Relaxed structures from a DFT study of interstitial C at the coincidence interface of Al-terminated θ-CuAl2(001) with N-terminated WC-type TaN(0001)

They can include metastable forms and reference structures, such as a clean host or a free molecule. Learned potentials proposed many of the starting structures, and made any amorphous part.

A slab (Al70CCu35N60Ta45), relaxed in r2SCAN with the first 48 atoms held:
211
Lattice="6.0007 6.0007 0 -12.0015 6.0007 0 0 0 35.67" pbc="T T F"
Ta 0.441 1.294 13.439
Ta 2.414 3.296 13.401
Ta -6.003 5.741 13.444
Ta -8.792 6.501 13.379
Ta -3.972 7.672 13.428
Ta -4.737 10.483 13.443
Ta -2.379 2.1 13.466
Ta -5.167 2.895 13.484
Ta -0.363 4.107 13.478
Ta -3.17 4.881 13.535
Ta 4.445 5.267 13.467
Ta 1.62 6.073 13.479
Ta -1.151 6.881 13.515
Ta -6.811 8.509 13.485
Ta -2.006 9.705 13.464
N 0.851 2.896 14.829
N -1.916 3.66 14.823
N -4.884 4.519 14.79
N -7.643 5.353 14.808
N 0.045 5.705 14.819
N -10.351 6.089 14.806
N -2.757 6.54 14.824
N -5.588 7.357 14.766
N 2.057 7.645 14.844
N -8.462 8.091 14.787
N -3.585 9.213 14.848
N -1.157 0.886 14.882
N 2.834 4.846 14.869
N -6.291 10.122 14.871
N -0.752 8.518 15.038
Al -6.489 4.3 15.822
Al -5.239 8.851 15.843
Al -0.708 2.571 15.868
Al 3.184 6.413 15.864
Al -8.789 6.513 15.942
Al -2.411 8.03 15.896
Al -5.866 11.696 15.854
Al 2.431 3.262 15.98
Cu -4.394 6.072 15.993
Al 0.871 7.958 16.275
Cu -2.256 4.601 16.615
Al 0.235 5.35 16.665
Al -6.303 6.619 17.544
Al -4.516 4.263 17.617
Cu -1.063 0.654 17.703
Cu -2.762 2.56 17.84
Cu -3.429 9.233 17.809
Cu -8.434 8.206 17.868
N -1.25 0.968 6.515
N 0.751 2.969 6.51
N -2.046 3.766 6.535
N -4.841 4.563 6.535
N 2.753 4.971 6.513
N -7.643 5.363 6.508
N -0.045 5.766 6.534
N -10.449 6.167 6.499
N -2.842 6.562 6.536
N -5.645 7.365 6.513
N 1.956 7.767 6.533
N -8.447 8.169 6.498
N -0.841 8.562 6.533
N -3.643 9.365 6.512
N -6.45 10.17 6.506
Ta 0.403 1.316 7.564
Ta -2.394 2.114 7.592
Ta -5.192 2.912 7.6
Ta 2.405 3.318 7.561
Ta -0.393 4.114 7.589
Ta -3.191 4.912 7.605
Ta 4.405 5.317 7.573
Ta -5.993 5.714 7.578
Ta 1.607 6.115 7.591
Ta -8.796 6.516 7.553
Ta -1.191 6.912 7.603
Ta -3.994 7.715 7.579
Ta -6.795 8.516 7.566
Ta -1.992 9.714 7.578
Ta -4.796 10.516 7.564
N -1.177 0.893 9.141
N 0.822 2.896 9.135
N 2.827 4.899 9.139
N -7.568 5.285 9.136
N -10.377 6.09 9.124
N -5.57 7.291 9.14
N -8.372 8.095 9.124
N -3.567 9.287 9.14
N -6.373 10.092 9.134
N -1.975 3.694 9.162
N -4.768 4.488 9.164
N 0.027 5.695 9.161
N -2.765 6.486 9.165
N 2.027 7.694 9.161
N -0.768 8.487 9.162
Ta 0.423 1.292 10.541
Ta 2.426 3.295 10.534
Ta -8.775 6.491 10.524
Ta -6.774 8.494 10.546
Ta -4.773 10.489 10.542
Ta -2.374 2.093 10.57
Ta -5.172 2.892 10.581
Ta -0.375 4.094 10.568
Ta -3.172 4.889 10.589
Ta 4.429 5.293 10.554
Ta -5.972 5.692 10.555
Ta 1.628 6.094 10.569
Ta -1.17 6.891 10.585
Ta -3.97 7.686 10.554
Ta -1.968 9.688 10.557
N -1.175 0.89 11.993
N 0.82 2.891 11.977
N -1.981 3.698 12.025
N -4.779 4.498 12.026
N 2.835 4.899 11.992
N -7.58 5.293 11.98
N 0.025 5.701 12.018
N -10.387 6.095 11.968
N -2.763 6.479 12.026
N -5.591 7.309 11.982
N 2.022 7.7 12.018
N -8.379 8.103 11.964
N -0.774 8.499 12.023
N -3.571 9.291 11.986
N -6.373 10.095 11.997
Cu -10.689 7.287 17.712
Cu 2.174 6.386 18.095
Cu -0.366 3.369 18.177
Cu -6.951 3.895 18.192
Cu -3.785 6.674 18.224
Cu -6.072 9.11 18.201
Al -8.816 5.534 18.516
Al 3.875 4.602 18.906
Al -1.663 7.63 19.135
Al -2.304 4.724 19.202
Al -5.51 11.439 19.355
Al 0.309 5.622 19.54
Al -4.344 2.481 19.726
Al 1.754 2.904 19.653
Al -1.502 1.461 19.815
Al -5.579 5.449 19.794
Al -7.337 7.448 19.907
Al -4.375 8.565 19.91
Cu -6.496 3.311 20.59
Cu 2.452 6.269 20.616
Cu -9.586 6.58 20.603
Cu -0.51 3.538 20.654
Cu -3.474 6.377 20.664
Cu -6.482 9.53 20.739
Al -7.615 5.399 21.76
Al 0.425 1.425 21.871
Al -4.475 4.331 21.947
Al -1.484 5.491 21.904
Al 4.489 5.466 21.864
Al 0.426 7.356 21.933
Al -2.53 8.448 21.861
Al -4.458 10.446 21.922
Al -2.634 2.496 21.959
Al 1.494 4.416 22.038
Al -5.647 7.333 22.009
Al -8.608 8.534 22.088
Cu -6.564 3.439 23.006
Cu -0.561 3.463 23.07
Cu -3.528 6.411 23.052
Cu 2.429 6.436 23.148
Cu -9.572 6.427 23.189
Cu -6.518 9.461 23.245
Al -8.597 4.375 24.134
Al -5.736 11.632 24.096
Al -1.644 1.534 24.183
Al -5.582 5.449 24.212
Al -1.521 7.38 24.227
Al -4.515 8.404 24.2
Al -4.582 2.441 24.329
Al 1.497 2.483 24.27
Al -2.603 4.358 24.252
Al 3.436 4.447 24.284
Al 0.412 5.466 24.343
Al -7.522 7.378 24.33
Cu -6.647 3.405 25.444
Cu -0.476 3.368 25.523
Cu -3.517 6.425 25.493
Al -9.874 6.143 26.007
Al 2.545 6.512 26.038
Al -6.32 9.698 25.978
Cu 0.054 7.204 26.244
Al -2.971 8.809 26.235
Cu -5.624 7.257 26.35
Al -0.58 0.88 26.453
Cu -2.658 2.806 26.487
Al -7.322 5.465 26.475
Al -4.635 4.38 26.563
Al -1.672 5.308 26.625
Cu 3.339 4.301 26.744
Cu -8.087 7.868 26.715
Cu 1.484 2.441 26.783
Cu 0.874 4.952 26.85
Al -3.421 6.882 28.123
Al -0.902 9.019 28.064
Al -0.396 3.394 28.213
Cu 1.478 8.05 28.174
C -2.889 8.804 28.204
Al -4.243 10.241 28.235
Al -6.364 8.307 28.546
Al -6.957 10.982 28.5
Al -0.358 6.286 28.738
Al -11.085 6.898 28.723
Al -2.118 1.536 28.765
Al -3.124 4.158 28.82
Al -5.74 5.62 28.762
Al -8.388 6.319 28.821
Al 2.914 2.927 28.876
Al 2.239 5.469 28.874

A slab (Al70Cu35N60Ta45), relaxed in r2SCAN with the first 48 atoms held:
210
Lattice="6.0007 6.0007 0 -12.0015 6.0007 0 0 0 35.67" pbc="T T F"
Ta 0.441 1.294 13.439
Ta 2.414 3.296 13.401
Ta -6.003 5.741 13.444
Ta -8.792 6.501 13.379
Ta -3.972 7.672 13.428
Ta -4.737 10.483 13.443
Ta -2.379 2.1 13.466
Ta -5.167 2.895 13.484
Ta -0.363 4.107 13.478
Ta -3.17 4.881 13.535
Ta 4.445 5.267 13.467
Ta 1.62 6.073 13.479
Ta -1.151 6.881 13.515
Ta -6.811 8.509 13.485
Ta -2.006 9.705 13.464
N 0.851 2.896 14.829
N -1.916 3.66 14.823
N -4.884 4.519 14.79
N -7.643 5.353 14.808
N 0.045 5.705 14.819
N -10.351 6.089 14.806
N -2.757 6.54 14.824
N -5.588 7.357 14.766
N 2.057 7.645 14.844
N -8.462 8.091 14.787
N -3.585 9.213 14.848
N -1.157 0.886 14.882
N 2.834 4.846 14.869
N -6.291 10.122 14.871
N -0.752 8.518 15.038
Al -6.489 4.3 15.822
Al -5.239 8.851 15.843
Al -0.708 2.571 15.868
Al 3.184 6.413 15.864
Al -8.789 6.513 15.942
Al -2.411 8.03 15.896
Al -5.866 11.696 15.854
Al 2.431 3.262 15.98
Cu -4.394 6.072 15.993
Al 0.871 7.958 16.275
Cu -2.256 4.601 16.615
Al 0.235 5.35 16.665
Al -6.303 6.619 17.544
Al -4.516 4.263 17.617
Cu -1.063 0.654 17.703
Cu -2.762 2.56 17.84
Cu -3.429 9.233 17.809
Cu -8.434 8.206 17.868
N -1.25 0.968 6.515
N 0.751 2.969 6.51
N -2.046 3.766 6.535
N -4.841 4.563 6.535
N 2.753 4.971 6.513
N -7.643 5.363 6.508
N -0.045 5.766 6.534
N -10.449 6.167 6.499
N -2.842 6.563 6.536
N -5.645 7.365 6.513
N 1.955 7.767 6.533
N -8.447 8.169 6.498
N -0.841 8.562 6.533
N -3.644 9.365 6.512
N -6.45 10.17 6.506
Ta 0.403 1.316 7.564
Ta -2.394 2.114 7.592
Ta -5.192 2.912 7.6
Ta 2.405 3.318 7.561
Ta -0.393 4.114 7.589
Ta -3.191 4.912 7.605
Ta 4.405 5.317 7.573
Ta -5.994 5.714 7.578
Ta 1.607 6.115 7.591
Ta -8.796 6.516 7.553
Ta -1.191 6.912 7.603
Ta -3.994 7.715 7.579
Ta -6.795 8.516 7.566
Ta -1.993 9.714 7.578
Ta -4.796 10.516 7.564
N -1.177 0.893 9.141
N 0.822 2.896 9.135
N 2.827 4.899 9.139
N -7.568 5.285 9.136
N -10.377 6.09 9.124
N -5.571 7.291 9.14
N -8.372 8.095 9.124
N -3.567 9.287 9.14
N -6.373 10.092 9.134
N -1.975 3.694 9.162
N -4.768 4.488 9.164
N 0.027 5.695 9.161
N -2.766 6.486 9.165
N 2.026 7.694 9.161
N -0.768 8.487 9.162
Ta 0.423 1.292 10.541
Ta 2.426 3.295 10.534
Ta -8.775 6.49 10.524
Ta -6.774 8.494 10.546
Ta -4.773 10.489 10.542
Ta -2.374 2.093 10.57
Ta -5.172 2.892 10.581
Ta -0.375 4.094 10.568
Ta -3.172 4.889 10.589
Ta 4.429 5.293 10.554
Ta -5.972 5.692 10.555
Ta 1.628 6.094 10.569
Ta -1.17 6.891 10.585
Ta -3.97 7.686 10.554
Ta -1.968 9.687 10.557
N -1.175 0.89 11.993
N 0.82 2.891 11.977
N -1.981 3.698 12.025
N -4.779 4.498 12.026
N 2.835 4.899 11.992
N -7.58 5.293 11.98
N 0.025 5.701 12.018
N -10.387 6.095 11.968
N -2.764 6.479 12.026
N -5.591 7.309 11.982
N 2.022 7.7 12.018
N -8.379 8.103 11.964
N -0.774 8.499 12.023
N -3.571 9.29 11.986
N -6.373 10.095 11.997
Cu -10.69 7.284 17.705
Cu 2.169 6.388 18.092
Cu -0.374 3.376 18.175
Cu -6.95 3.894 18.197
Cu -3.784 6.678 18.223
Cu -6.069 9.116 18.2
Al -8.817 5.534 18.534
Al 3.869 4.597 18.903
Al -2.321 4.717 19.216
Al -1.666 7.633 19.157
Al -5.515 11.456 19.386
Al 0.298 5.625 19.534
Al 1.746 2.888 19.65
Al -4.374 2.485 19.71
Al -1.502 1.471 19.812
Al -5.579 5.453 19.8
Al -7.334 7.447 19.914
Al -4.37 8.58 19.91
Cu -6.51 3.329 20.602
Cu 2.443 6.289 20.606
Cu -9.577 6.578 20.633
Cu -0.519 3.542 20.653
Cu -3.476 6.39 20.665
Cu -6.483 9.532 20.743
Al -7.606 5.419 21.811
Al 4.484 5.467 21.846
Al 0.418 1.425 21.874
Al -2.653 2.496 21.949
Al -1.486 5.499 21.898
Al 0.421 7.365 21.924
Al -2.542 8.465 21.869
Al -4.453 10.446 21.937
Al -4.479 4.343 21.955
Al 1.486 4.412 22.008
Al -5.623 7.363 22.021
Al -8.607 8.527 22.083
Cu -6.566 3.439 23.02
Cu -0.571 3.456 23.07
Cu -3.531 6.426 23.061
Cu 2.413 6.42 23.131
Cu -9.582 6.428 23.223
Cu -6.512 9.436 23.255
Al -5.755 11.601 24.09
Al -1.657 1.513 24.16
Al -8.596 4.347 24.2
Al -2.63 4.35 24.226
Al 3.433 4.433 24.221
Al -5.615 5.474 24.183
Al -1.526 7.394 24.192
Al -4.578 2.421 24.33
Al 1.48 2.516 24.291
Al 0.373 5.436 24.313
Al -4.472 8.422 24.28
Al -7.541 7.367 24.364
Cu -0.518 3.329 25.532
Cu -6.61 3.389 25.458
Cu -3.473 6.484 25.513
Al -9.847 6.25 25.872
Al -6.417 9.566 25.928
Al 2.541 6.383 25.956
Cu 0.011 7.124 26.159
Cu -5.712 7.077 26.269
Al -0.543 0.839 26.394
Cu -2.733 2.684 26.431
Al -4.573 4.498 26.456
Al -2.842 8.746 26.49
Al -1.751 5.17 26.62
Al -7.441 5.299 26.634
Cu 3.22 4.137 26.65
Cu 1.438 2.431 26.846
Cu -8.065 7.739 26.815
Cu 0.78 4.947 26.907
Al -4.39 10.358 27.932
Al -0.37 8.993 27.974
Cu 1.57 7.457 28.145
Al -0.512 3.331 28.237
Al -3.4 6.664 28.156
Al -7.02 10.824 28.371
Al -6.159 8.208 28.528
Al 0.823 0.867 28.733
Al -2.059 1.281 28.68
Al -3.452 3.764 28.744
Al -0.585 6.284 28.725
Al 2.201 5.197 28.92
Al -5.735 5.509 28.851
Al -8.989 8.774 28.912
Al -8.405 6.175 28.974

A slab (Al70CCu35N60Ta45), relaxed in r2SCAN with the first 48 atoms held:
211
Lattice="6.0007 6.0007 0 -12.0015 6.0007 0 0 0 35.67" pbc="T T F"
Ta 0.441 1.294 13.439
Ta 2.414 3.296 13.401
Ta -6.003 5.741 13.444
Ta -8.792 6.501 13.379
Ta -3.972 7.672 13.428
Ta -4.737 10.483 13.443
Ta -2.379 2.1 13.466
Ta -5.167 2.895 13.484
Ta -0.363 4.107 13.478
Ta -3.17 4.881 13.535
Ta 4.445 5.267 13.467
Ta 1.62 6.073 13.479
Ta -1.151 6.881 13.515
Ta -6.811 8.509 13.485
Ta -2.006 9.705 13.464
N 0.851 2.896 14.829
N -1.916 3.66 14.823
N -4.884 4.519 14.79
N -7.643 5.353 14.808
N 0.045 5.705 14.819
N -10.351 6.089 14.806
N -2.757 6.54 14.824
N -5.588 7.357 14.766
N 2.057 7.645 14.844
N -8.462 8.091 14.787
N -3.585 9.213 14.848
N -1.157 0.886 14.882
N 2.834 4.846 14.869
N -6.291 10.122 14.871
N -0.752 8.518 15.038
Al -6.489 4.3 15.822
Al -5.239 8.851 15.843
Al -0.708 2.571 15.868
Al 3.184 6.413 15.864
Al -8.789 6.513 15.942
Al -2.411 8.03 15.896
Al -5.866 11.696 15.854
Al 2.431 3.262 15.98
Cu -4.394 6.072 15.993
Al 0.871 7.958 16.275
Cu -2.256 4.601 16.615
Al 0.235 5.35 16.665
Al -6.303 6.619 17.544
Al -4.516 4.263 17.617
Cu -1.063 0.654 17.703
Cu -2.762 2.56 17.84
Cu -3.429 9.233 17.809
Cu -8.434 8.206 17.868
C -7.99 9.715 6.048
N 3.042 4.682 6.271
N -8.339 8.393 6.302
N -6.67 10.062 6.308
N -1.235 0.923 6.525
N 0.795 2.955 6.521
N -2.018 3.739 6.517
N -4.811 4.517 6.529
N -7.614 5.385 6.485
N 0.028 5.719 6.521
N -10.445 6.163 6.459
N -2.797 6.533 6.53
N -5.612 7.333 6.519
N 2.003 7.694 6.521
N -3.666 9.335 6.489
N -0.843 8.564 6.551
Ta -2.039 9.759 7.546
Ta 0.417 1.301 7.553
Ta -2.4 2.114 7.57
Ta -5.18 2.863 7.598
Ta -0.396 4.119 7.567
Ta -3.192 4.911 7.59
Ta -5.997 5.693 7.555
Ta 1.644 6.076 7.624
Ta -8.818 6.542 7.557
Ta -1.144 6.898 7.599
Ta -3.974 7.717 7.558
Ta -4.824 10.536 7.566
Ta 2.327 3.291 7.665
Ta 4.43 5.393 7.674
Ta -6.723 8.443 7.654
N -4.77 4.486 9.149
N 2.819 4.905 9.139
N -7.58 5.289 9.123
N -10.37 6.084 9.109
N -5.57 7.291 9.142
N -8.382 8.1 9.111
N -3.572 9.299 9.126
N -6.378 10.102 9.12
N -1.183 0.906 9.168
N 0.809 2.901 9.162
N -1.982 3.701 9.154
N 0.033 5.709 9.152
N -2.764 6.488 9.151
N 2.012 7.688 9.151
N -0.76 8.479 9.165
Ta 0.423 1.292 10.548
Ta 2.426 3.296 10.548
Ta -5.972 5.689 10.549
Ta -8.774 6.489 10.517
Ta -3.967 7.686 10.549
Ta -1.967 9.686 10.545
Ta -4.772 10.489 10.534
Ta -2.377 2.097 10.57
Ta -5.174 2.892 10.578
Ta -0.379 4.097 10.567
Ta -3.174 4.891 10.582
Ta 4.428 5.294 10.567
Ta 1.626 6.097 10.572
Ta -1.17 6.892 10.582
Ta -6.774 8.495 10.553
N -1.176 0.894 11.994
N 0.817 2.892 11.979
N -1.982 3.699 12.022
N -4.779 4.499 12.023
N 2.834 4.901 11.997
N -7.58 5.293 11.975
N 0.025 5.701 12.018
N -10.385 6.093 11.964
N -2.764 6.48 12.023
N -5.588 7.307 11.977
N 2.022 7.699 12.018
N -8.378 8.102 11.966
N -0.774 8.499 12.021
N -3.571 9.291 11.981
N -6.372 10.095 11.998
Cu -10.682 7.284 17.733
Cu 2.154 6.4 18.084
Cu -0.391 3.391 18.165
Cu -6.929 3.857 18.214
Cu -3.799 6.684 18.246
Cu -6.063 9.099 18.194
Al -8.782 5.523 18.517
Al 3.877 4.615 18.898
Al -2.347 4.729 19.225
Al -1.693 7.647 19.212
Al -5.493 11.423 19.322
Al 0.28 5.649 19.524
Al 1.73 2.969 19.607
Al -4.435 2.515 19.695
Al -1.493 1.472 19.81
Al -5.579 5.438 19.807
Al -7.309 7.45 19.907
Al -4.369 8.601 19.929
Cu -9.594 6.629 20.55
Cu -0.544 3.569 20.627
Cu 2.419 6.337 20.594
Cu -6.544 3.354 20.675
Cu -3.501 6.403 20.708
Cu -6.494 9.555 20.719
Al -7.62 5.441 21.803
Al 4.484 5.506 21.821
Al 0.419 1.458 21.862
Al -2.677 2.54 21.907
Al -1.504 5.526 21.905
Al -2.569 8.496 21.926
Al -4.483 10.478 21.931
Al -4.525 4.369 22.01
Al 1.464 4.44 21.976
Al -5.652 7.374 22.037
Al 0.391 7.396 21.955
Al -8.623 8.562 22.027
Cu -0.572 3.475 23.03
Cu -6.59 3.466 23.118
Cu -9.59 6.478 23.123
Cu -3.555 6.462 23.103
Cu 2.393 6.457 23.117
Cu -6.54 9.478 23.237
Al -1.61 1.516 24.065
Al 3.378 4.419 24.121
Al -5.712 11.628 24.134
Al -2.644 4.37 24.178
Al -8.618 4.472 24.194
Al 0.319 5.477 24.227
Al -4.519 8.504 24.246
Al -4.622 2.456 24.335
Al 1.477 2.47 24.333
Al -5.607 5.491 24.3
Al -7.591 7.396 24.325
Al -1.579 7.453 24.286
Cu -0.541 3.415 25.509
Cu -3.575 6.527 25.547
Cu -6.651 3.401 25.588
Al 2.523 6.359 25.825
Al -6.579 9.74 25.985
Cu -2.827 2.709 26.161
Al -10.07 5.915 26.238
Cu -5.777 7.364 26.266
Al -0.768 0.956 26.424
Cu 2.845 4.082 26.495
Al -3.169 9.184 26.485
Al -7.381 5.497 26.58
Al -4.678 4.486 26.735
Al -2.026 5.038 26.72
Cu 0.416 5.381 26.715
Cu -8.279 7.776 26.743
Cu 1.278 2.253 26.827
Cu -1.477 7.398 26.866
Cu 0.981 7.888 27.047
Al -3.723 6.949 28.062
Al -0.506 3.37 28.169
Al -0.769 9.301 28.242
Al 4.544 5.065 28.306
Al -4.782 10.225 28.375
Al -2.699 1.704 28.51
Al -6.544 8.223 28.59
Al 1.841 5.461 28.712
Al 0.564 0.869 28.803
Al 2.72 2.915 28.837
Al -0.844 6.094 28.93
Al -8.686 6.2 28.87
Al -5.854 5.634 29.05
Al -3.156 4.346 29.151

A slab (Al70CCu35N60Ta45), relaxed in r2SCAN with the first 48 atoms held:
211
Lattice="6.0007 6.0007 0 -12.0015 6.0007 0 0 0 35.67" pbc="T T F"
Ta 0.441 1.294 13.439
Ta 2.414 3.296 13.401
Ta -6.003 5.741 13.444
Ta -8.792 6.501 13.379
Ta -3.972 7.672 13.428
Ta -4.737 10.483 13.443
Ta -2.379 2.1 13.466
Ta -5.167 2.895 13.484
Ta -0.363 4.107 13.478
Ta -3.17 4.881 13.535
Ta 4.445 5.267 13.467
Ta 1.62 6.073 13.479
Ta -1.151 6.881 13.515
Ta -6.811 8.509 13.485
Ta -2.006 9.705 13.464
N 0.851 2.896 14.829
N -1.916 3.66 14.823
N -4.884 4.519 14.79
N -7.643 5.353 14.808
N 0.045 5.705 14.819
N -10.351 6.089 14.806
N -2.757 6.54 14.824
N -5.588 7.357 14.766
N 2.057 7.645 14.844
N -8.462 8.091 14.787
N -3.585 9.213 14.848
N -1.157 0.886 14.882
N 2.834 4.846 14.869
N -6.291 10.122 14.871
N -0.752 8.518 15.038
Al -6.489 4.3 15.822
Al -5.239 8.851 15.843
Al -0.708 2.571 15.868
Al 3.184 6.413 15.864
Al -8.789 6.513 15.942
Al -2.411 8.03 15.896
Al -5.866 11.696 15.854
Al 2.431 3.262 15.98
Cu -4.394 6.072 15.993
Al 0.871 7.958 16.275
Cu -2.256 4.601 16.615
Al 0.235 5.35 16.665
Al -6.303 6.619 17.544
Al -4.516 4.263 17.617
Cu -1.063 0.654 17.703
Cu -2.762 2.56 17.84
Cu -3.429 9.233 17.809
Cu -8.434 8.206 17.868
C -0.231 1.95 5.765
N -1.059 1.067 6.102
N 0.652 2.777 6.101
N -1.977 3.698 6.535
N 2.8 4.924 6.454
N -7.608 5.322 6.503
N -0.017 5.698 6.518
N -10.423 6.139 6.525
N -5.637 7.356 6.527
N 2.026 7.738 6.518
N -8.441 8.11 6.465
N -0.797 8.519 6.539
N -3.602 9.331 6.507
N -6.39 10.162 6.473
N -4.812 4.56 6.551
N -2.84 6.534 6.552
Ta 1.615 6.106 7.516
Ta -8.795 6.526 7.517
Ta -6.852 8.571 7.545
Ta -4.808 10.514 7.53
Ta -5.162 2.901 7.593
Ta 2.394 3.34 7.562
Ta -3.134 4.853 7.608
Ta 4.382 5.328 7.569
Ta -5.984 5.71 7.571
Ta -1.182 6.882 7.595
Ta -3.992 7.706 7.571
Ta -1.98 9.7 7.576
Ta 0.44 1.278 7.739
Ta -2.392 2.112 7.663
Ta -0.392 4.112 7.662
N -1.196 0.9 9.142
N 0.816 2.915 9.137
N 2.836 4.889 9.112
N -7.567 5.282 9.125
N -10.394 6.105 9.131
N -5.562 7.282 9.132
N -8.378 8.109 9.115
N -3.565 9.285 9.129
N -6.388 10.098 9.123
N -1.984 3.704 9.178
N -4.769 4.484 9.168
N 0.011 5.699 9.157
N -2.761 6.487 9.171
N 2.022 7.71 9.157
N -0.768 8.487 9.152
Ta 2.426 3.296 10.527
Ta 4.428 5.293 10.546
Ta -8.772 6.491 10.52
Ta -6.771 8.492 10.536
Ta -4.774 10.486 10.538
Ta 0.419 1.295 10.565
Ta -2.378 2.093 10.581
Ta -5.175 2.891 10.581
Ta -0.375 4.098 10.579
Ta -3.176 4.893 10.592
Ta -5.969 5.689 10.552
Ta 1.627 6.095 10.556
Ta -1.17 6.893 10.585
Ta -3.967 7.683 10.552
Ta -1.968 9.687 10.554
N -1.178 0.888 11.998
N 0.822 2.894 11.983
N -1.981 3.699 12.029
N -4.781 4.498 12.027
N 2.834 4.899 11.985
N -7.581 5.294 11.977
N 0.028 5.703 12.018
N -10.386 6.093 11.968
N -2.763 6.481 12.027
N -5.59 7.308 11.98
N 2.02 7.697 12.017
N -8.378 8.102 11.957
N -0.775 8.5 12.024
N -3.572 9.291 11.983
N -6.374 10.094 11.989
Cu -10.682 7.284 17.731
Cu 2.154 6.4 18.084
Cu -0.39 3.39 18.165
Cu -6.929 3.857 18.214
Cu -3.799 6.684 18.246
Cu -6.063 9.099 18.195
Al -8.783 5.524 18.517
Al 3.877 4.615 18.899
Al -2.347 4.729 19.225
Al -1.693 7.647 19.212
Al -5.493 11.423 19.323
Al 0.28 5.649 19.524
Al 1.73 2.966 19.608
Al -4.434 2.515 19.696
Al -1.493 1.471 19.81
Al -5.579 5.438 19.807
Al -7.309 7.45 19.907
Al -4.368 8.601 19.93
Cu -0.543 3.568 20.627
Cu 2.419 6.337 20.595
Cu -9.593 6.627 20.552
Cu -6.544 3.353 20.675
Cu -3.5 6.402 20.708
Cu -6.493 9.554 20.72
Al -7.619 5.44 21.805
Al 4.484 5.504 21.822
Al 0.419 1.456 21.863
Al -2.677 2.539 21.908
Al -1.504 5.525 21.904
Al -2.568 8.495 21.926
Al -4.482 10.477 21.932
Al -4.525 4.368 22.01
Al 1.465 4.439 21.976
Al -5.652 7.373 22.037
Al 0.391 7.395 21.956
Al -8.623 8.56 22.029
Cu -0.572 3.474 23.03
Cu -6.59 3.465 23.118
Cu -9.59 6.477 23.126
Cu -3.555 6.461 23.103
Cu 2.393 6.457 23.117
Cu -6.54 9.476 23.238
Al -1.611 1.516 24.065
Al 3.378 4.418 24.122
Al -5.714 11.627 24.134
Al -2.644 4.369 24.178
Al -8.617 4.47 24.194
Al 0.32 5.476 24.228
Al -4.519 8.502 24.247
Al -4.621 2.455 24.336
Al 1.477 2.469 24.332
Al -5.606 5.49 24.3
Al -7.59 7.394 24.326
Al -1.578 7.452 24.286
Cu -0.541 3.414 25.508
Cu -3.575 6.526 25.547
Cu -6.65 3.4 25.589
Al 2.523 6.358 25.826
Al -6.579 9.738 25.985
Cu -2.827 2.708 26.163
Al -10.068 5.917 26.235
Cu -5.776 7.362 26.268
Al -0.767 0.955 26.424
Cu 2.847 4.082 26.498
Al -3.169 9.182 26.485
Al -7.381 5.495 26.58
Al -4.677 4.485 26.735
Al -2.025 5.037 26.719
Cu 0.417 5.379 26.716
Cu -8.278 7.776 26.744
Cu 1.278 2.254 26.826
Cu -1.477 7.397 26.867
Cu 0.982 7.886 27.048
Al -3.721 6.946 28.063
Al -0.507 3.37 28.169
Al -0.768 9.3 28.242
Al 4.544 5.064 28.306
Al -4.782 10.227 28.373
Al -2.696 1.701 28.511
Al -6.545 8.225 28.591
Al 1.841 5.46 28.714
Al 0.564 0.869 28.802
Al 2.719 2.913 28.838
Al -0.845 6.093 28.93
Al -8.685 6.199 28.87
Al -5.855 5.634 29.048
Al -3.156 4.342 29.149
